{"compound": "BiNiHf", "space_group": "Pmma", "method": "r²SCAN+rVV10", "V/N [Å3/atom]": 21.8}